Simulation summary

With DD-PBE0 on HSE06 geometries, we obtain for the C–C complex (C_O–C_O) in α-Al₂O₃ in R3̄c, No. 167 (charge -1, spin 1/2, about C1 symmetry) a total spin population on the Al atoms of 0.17 electrons, a total spin population on the C atoms of 0.71 electrons and a total spin population on the O atoms of 0.12 electrons.

With DD-PBE0 on HSE06 geometries, we obtain for Ga on Al's site next to Y on Al's site in wurtzite AlN in P63mc (charge +1, spin 1/2, about C1 symmetry) a total spin population on the Al atoms of 0.00 electrons, a total spin population on the Ga atoms of -0.01 electrons, a total spin population on the N atoms of 0.95 electrons and a total spin population on the Y atoms of 0.05 electrons.